First-principles data

[r²SCAN on HSE06 geometries] alpha-quartz SiO2 (space group P3221), Os on Si's site, charge -1, spin 3/2, about C2 symmetry: net spin on all the O atoms = 0.77 electrons, net spin on all the Os atoms = 2.20 electrons, net spin on all the Si atoms = 0.03 electrons